formula	method	remark	segregation energy relative to the most stable site in bulk Mo (negative = favourable) [eV]
B diffusion along the Σ3 (110) twist grain boundary in bcc Mo	RPBE	the same calculation in r2SCAN missed its lab check	-1.17